DFT results

compound, method, remark, electronic dielectric constant ε_el, static permittivity ε_s
aluminum titanium tantalum oxide glass (Al0.52Ti0.35Ta0.13O1.805), r²SCAN+rVV10, a learned potential made the glass, 3.90, 14.1
amorphous Si67H33 at 2.074 g/cm³, r²SCAN+rVV10, a learned potential made the glass, 11.0, 12.4
bismuth tantalum tellurium oxide glass (Bi0.4Ta0.12Te0.48O1.86), r²SCAN+rVV10, a learned potential made the glass, 4.85, 29.0
tantalum titanium niobium tellurium oxide glass (Ta0.52Ti0.21Nb0.07Te0.2O2.295), r²SCAN+rVV10, a learned potential made the glass, 4.66, 24.0
ZTO glass (Zn:Sn = 64:36), r²SCAN+rVV10, a learned potential made the glass, 4.36, 15.8
amorphous Hf61Si39 oxide, r²SCAN+rVV10, a learned potential made the glass, 3.52, 13.1
lanthanum silicon zirconium scandium oxide glass (La0.49Si0.23Zr0.16Sc0.12O1.695), r²SCAN+rVV10, a learned potential made the glass, 3.84, 19.2
"B0.565C0.435:H glass (15 at.% H, 2.484 g/cm3)", r²SCAN+rVV10, a learned potential made the glass; the glass is under strong stress, 13.4, 20.2
amorphous Si57Mg43 oxide, r²SCAN+rVV10, a learned potential made the glass, 2.50, 6.72
boron phosphorus aluminum oxide glass (B0.59P0.23Al0.18O1.73), r²SCAN+rVV10, a learned potential made the glass, 2.23, 4.21
amorphous Ge12As7S81, r²SCAN+rVV10, a learned potential made the glass, 4.71, 5.67
Si32.4Ca5.3O46.7N15.6 glass, r²SCAN+rVV10, a learned potential made the glass, 2.67, 6.26
silicon magnesium oxide glass (Si0.64Mg0.36O1.64), r²SCAN+rVV10, a learned potential made the glass, 2.42, 5.89
IZO glass (Zn:In = 80:20), r²SCAN+rVV10, a learned potential made the glass, 4.47, 13.6
"Ge-S-Te glass (40 at.% S and 17 at.% Te, balance Ge)", r²SCAN+rVV10, a learned potential made the glass, 9.23, 17.0
aluminum silicon hafnium titanium oxide glass (Al0.47Si0.21Hf0.19Ti0.13O1.765), r²SCAN+rVV10, a learned potential made the glass, 3.24, 10.2